* amorphous SiO2 with 4.1 OH per nm², band of the rock of CH3 bonded to N (mixed with the rock of CH3 bonded to C; the higher in wavenumber of 2 such; 3 modes per cell) at the reacting site before the step O-H* + O-Hf(NEtMe)3* → (O)2Hf(NEtMe)2* + HNEtMe (earlier: Hf(NEtMe)4 binds at O-H and loses NEtMe as HNEtMe), 1.5 nm² cell: PBEsol (remark: such values missed their lab check in r2SCAN+rVV10; one small patch, and a learned potential made the glass) harmonic wavenumber (intensity-weighted mean) 1208 cm-1